crystal	space group	theory	remark	electronic density of states near the Fermi level (within about 0.2 eV) [states/eV per atom]
ScTiSnN	P-3m1	rev-vdW-DF2	-	0.496
Ag$_{2}$Pt$_{5}$Cu	I4/mmm	GGA-PBEsol	doubtful: the k-mesh, or the interpolation on it, may be too coarse	0.742